Calculated properties

compound; symmetry; system; theory; remark; result
AlIn3N4; Cm, monoclinic; Li interstitial (Li_i); r2SCAN meta-GGA; may include the filling of a band; "binding energy of one added Li atom -0.19 eV; voltage for one added Li atom -0.19 V"
B2V3; P4/mbm, tetragonal; Li interstitial (Li_i); r2SCAN meta-GGA; -; "binding energy of one added Li atom -5.95 eV; voltage for one added Li atom -5.95 V; volume that one added Li atom takes up 10.1 Å³; change of the cell's net moment with one Li atom added 0.00 μB"
Ge3Si13; P1, triclinic; Li interstitial (Li_i); r2SCAN meta-GGA; may include the filling of a band; "binding energy of one added Li atom -0.37 eV; voltage for one added Li atom -0.37 V"
ScIrO4; P21/c; interstitial Li; r2SCAN meta-GGA; may include the filling of a band; "binding energy of one added Li atom 2.51 eV; voltage for one added Li atom 2.51 V"